Calculations on a rutile TiO<sub>2</sub> supercell (8 formula units) with 1 La and 1 P substituting for Ti atoms (lowest-energy arrangement identified, zero stress, space group P1, ideal rutile cell setting with a ≤ b) with PBEsol on r2SCAN+rVV10 geometries (remark: not checked against measurements; the rutile cell is partly reconstructed) yield a mean Z*<sub>aa</sub>(P) of 2.85 e, a ⟨Z*<sub>bb</sub>⟩ of P of 3.47 e, a Born effective charge along c averaged over all P ions of 4.86 e, a mean Z*<sub>aa</sub>(O) of -2.17 e, a ⟨Z*<sub>bb</sub>⟩ of O of -2.47 e and a Born effective charge along c averaged over all O ions of -2.82 e.